Computed values

Compound & Symmetry & Method & Result \\
\hline
NiInGaF$_6$ & P312 & r²SCAN+U & average Bader charge of Ni 1.49 e; average Bader charge of In 0.99 e; average Bader charge of Ga 2.18 e; average Bader charge of F -0.78 e \\
TiNiP$_2$ & Pnma & HSE06 hybrid DFT & theoretical energy band gap 0.00 eV \\